First-principles data

* Ta3NiB3 (space group #63): r2SCAN meta-GGA enthalpy of formation -0.77 eV atom⁻¹
* NaLiAc2Te4 (space group #10): r2SCAN+rVV10 enthalpy of formation -1.61 eV atom⁻¹
* OsBe3 (space group #139): r2SCAN meta-GGA enthalpy of formation -0.33 eV atom⁻¹
* Y3Pd12Sn (space group #123): r2SCAN meta-GGA enthalpy of formation -0.78 eV atom⁻¹
* Cr2(SO4)3 (space group P21/c): r2SCAN+U enthalpy of formation -1.79 eV atom⁻¹ [expt.: Cr2(SO4)3 (R-3): formation enthalpy = -695.7 kcal/mol (298 K)]
* Rb2NaVOF5 (space group #107): r2SCAN+U enthalpy of formation -3.06 eV atom⁻¹
* AgMnO2 (space group #12): r2SCAN+U enthalpy of formation -1.40 eV atom⁻¹
* HfZrBiP (space group #186): r2SCAN meta-GGA enthalpy of formation -1.02 eV atom⁻¹
* Ca3PtGe3 (space group #12): r2SCAN meta-GGA enthalpy of formation -0.87 eV atom⁻¹
* C14H8F16I2N2 (space group #2): r2SCAN+rVV10 enthalpy of formation -0.84 eV atom⁻¹
* CsV3F9 (space group #191): r2SCAN+U enthalpy of formation -3.20 eV atom⁻¹
* HgNi2S3 (space group #164): r2SCAN meta-GGA enthalpy of formation -0.40 eV atom⁻¹
* Y3CmS6 (space group P21/m): r2SCAN meta-GGA enthalpy of formation -2.38 eV atom⁻¹
* CrZrVO6 (space group #102): r2SCAN+U enthalpy of formation -2.75 eV atom⁻¹
* La2RuAu3Al4 (space group #115): r2SCAN meta-GGA enthalpy of formation -0.76 eV atom⁻¹
* PbCdNiF6 (space group #163): r2SCAN+U enthalpy of formation -2.42 eV atom⁻¹